{"formula": "8H-SiC", "case": "+1.8% shear strain between [11-20] and [1-100]", "xc": "DFT-HSE06", "lowest photon energy hν with α ≥ 10 μm⁻¹ [eV]": 5.692, "optical reflectivity at a wavelength of 589 nm [%]": 18.44, "real refractive index (589 nm)": 2.505, "k (589 nm)": 0.000, "real refractive index (193 nm)": 3.581, "k (193 nm)": 0.490, "expt.": "unstrained SiC (4H, P63mc): refractive index = 2.698 (at 498 nm)"}
{"formula": "La2HfSn2", "sg": "Immm", "xc": "DFT-r2SCAN", "θ_D from elastic constants [K]": 243.0}
{"formula": "Co2Cu2NiAl5", "sg": "P-1", "xc": "DFT-r2SCAN", "E_f [eV/atom]": -0.43}
{"formula": "Ba2Sr4N3H3", "sg": "C2/m", "case": "+1.5% biaxial strain in the (010) plane, other dimensions held", "xc": "DFT-HSE06", "calculated band gap [eV]": 2.61}